DFT results

* lanthanum disilicide (I4_1/amd), La_Si-V_Si pair: r²SCAN (remark: not checked against measurements; uses lower magnetic states in which it wasn't relaxed) migration volume ΔVm along [001] 10.3 Å³, attempt frequency ν* along the c axis (Vineyard) 86 THz, magnitude of the imaginary frequency at the saddle point along c 2.9 THz
* attack of two HF molecules in water that cleaves the Ta–O bond of TaO(OH)2-OTaO(OH)2 (a molecular model of Ta2O5), 3 further explicit waters, etchant at 1 mol/L, its parts already together, a path on which the metal first binds the new group: r²SCAN-D4/SMD//B3LYP-D4 (remark: this method missed its lab check; in ωB97M-V/SMD it lies below a neighboring minimum, so is no barrier from that side; includes the metal's uptake of water; the metal may hold too few waters; forms with a further bridge, which can be much lower, were left out) Gibbs energy ΔG of transition state 3 (involving 2 hydrogen transfers) at 25 °C referenced to the reactants at infinite separation -103.5 kJ/mol, TS6 Gibbs energy vs. free reactants (Ta-O bond rupture, 25 °C) -108.4 kJ/mol
* bare Ru(0001), ordered monolayer of the thiol C12H23F3S (R-SH → RS* + ½ H2, R = 12,12,12-trifluorododecyl), 3.17 molecules per nm², 1 per cell: r²SCAN+rVV10 on rev-vdW-DF2 geometries (remark: this kind of calculation missed its lab check; such changes were mostly too negative) change in work function after coating (Δφ) -0.27 eV
* Br substituting for one Si atom at a depth of 4.4 Å in Co/Si-terminated CoSi(100): r²SCAN+rVV10 on rescaled rev-vdW-DF2 geometries (remark: the same calculation in rev-vdW-DF2 missed its lab check on pure metals; the slab may have a lower magnetic state; the clean slab may be magnetic) substitutional formation energy E_f (μ_Br from gaseous HBr minus 1/2 H2, μ_Si from bulk solid Si) 5.87 eV
* amorphous In2O3, O atom (bonded to 4 In; 3.48 Å from the defect) at interstitial H (charge -1; as H on metal; nearest metals In at 1.9 Å, In at 1.9 Å, In at 2.7 Å, In at 2.7 Å and In at 3.4 Å): LAK on r²SCAN geometries (remark: such values missed their lab check; a learned potential made the glass; usually not the lowest form at this charge; includes a lasting rearrangement of the glass) ¹⁷O quadrupole coupling constant (C_Q) -2.57 MHz
* amorphous Al2SiO5 network, reaction Si-O + HF → Si-F + H-O of one molecule with one Si-O bond, mean over 2 typical bonds: PBE0-D3(BJ) on r²SCAN+rVV10 geometries (remark: barely checked against measurements; a learned potential made the glass; probably about 0.2 eV too low, to judge by coupled cluster on molecules; the search is unsure in glasses with a metal; the molecule may have easier ways to react; includes the molecule's move from another atom, where it may react more easily) activation barrier ΔE‡ referenced to the molecule's most stable precursor state at the bond 1.34 eV
* dissociative electron attachment to gas-phase Co(SiH3)(CO)2 producing Co(CO)2⁻ and SiH3: CCSD(T)//ωB97X-D3(BJ) (remark: not checked against measurements; a ground state's spin is unsure) minimum energy thermochemically required for the reaction at 0 K 1.08 eV
* cyclopentadiene molecule adsorbed on the (111) face of copper: detailed balance with unit sticking on optB88-vdW//rev-vdW-DF2 (remark: the same calculation in rev-vdW-DF2 missed its lab check on binding energies) log10(kd/s⁻¹) for desorption at 200 °C 10.9, log10(kd/s⁻¹) for desorption at 300 °C 11.8, log10(kd/s⁻¹) for desorption at 400 °C 12.5
* silanol-terminated SiO2 (α-cristobalite, (101) face) with 4.9 single ≡Si–OH sites per nm², C atom (in C6H15HfO3; bonded to 3 H and C; one of 4 alike) of the adsorbed product of the step O-Hf(OiPr)3* + H2O → O-Hf(OH)(OiPr)2* + iPrOH (earlier: Hf(OiPr)4 monomer binds at O-H and loses OiPr as iPrOH), coverage 0.61 per nm²: r²SCAN ΔSCF on r²SCAN+rVV10 geometries (remark: its lab check passed, but had no case like this; the product may have lower forms) carbon 1s ionisation energy referred to the adsorbate-free surface's vacuum level after calibration against a single measured line 290.05 eV
* gas-phase ion-pair formation e⁻ + TaCl2(OEt) → TaCl(OEt)⁺ + Cl⁻ + e⁻: PBE0-D3(BJ)//ωB97X-D3(BJ) (remark: not checked against measurements; a ground state's spin is unsure) minimum energy thermochemically required for the reaction at 0 K 8.19 eV
* hydroxylated α-Al2O3(0001) with a bridging OH density of 15.3 nm⁻², band of the O-H stretch of OH bonded to two Al (the lower in wavenumber of 2 such; 2 modes per cell) at the reacting site before the step O-H* + Hf(OMe)4 → O-Hf(OMe)3* + MeOH, 1.4 nm² cell: rev-vdW-DF2 average bond length for the stretching mode 0.972 Å
* gas-phase reaction Al(CH3CH(CH2)CH3)2(EtCp) → AlH(CH3CH(CH2)CH3)(EtCp) + CH3C(CH2)CH3: rev-vdW-DF2//PBE0-D3(BJ) (remark: the same calculation in ωB97M-V missed its lab check on main-group barriers) activation enthalpy ΔH‡ at 298 K, one step 110.0 kJ/mol
* β-Si3N4(0001) with 6.0 F and 6.0 NH per nm², after replacing 2.0 N per nm² by 3 F each, 1.50 nm² cell: r²SCAN+rVV10 (remark: a rebuilt layer, which a real surface needn't reach; from a provisional projection) mean F-Si ICOHP for added F bonded to 1 Si -9.08 eV, average F–Si ICOBI of added F atoms coordinated to 1 Si 0.68
* gas-phase reaction Ti(iBu)(NMe2)3 → Ti(NMe2)3 + iBu: ωB97M(2)//PBE0-D3(BJ) ΔH_diss(298 K) of the bond 269.6 kJ/mol
* 2H-MoS2 (P63/mmc), Mn on Mo's site: r²SCAN+rVV10 with HSE06 band edges (remark: less sure for a partly filled d or f shell; a charge may not be stable; this method missed its lab check) transition level ε(−1/−2) measured from the VBM 1.40 eV, transition level ε(−1/−2) measured down from the CBM 0.08 eV
* scandium-doped ZrO2 in the polar Pca2_1 phase, Sc on 6.25% of cation sites with compensating V_O on 1.56% of O sites, (111) film at -1% biaxial strain, one quasi-random Zr30Sc2O63 cell, uniform polarization reversal with oxygen crossing the cation planes, through Pbcm: PBEsol (remark: the same calculation in r2SCAN+rVV10 missed its lab check; real films switch at far lower fields) Ec,int from the path's maximum slope, forward direction 15.0 MV/cm, intrinsic switching field from the maximum slope of the energy path, backward 14.3 MV/cm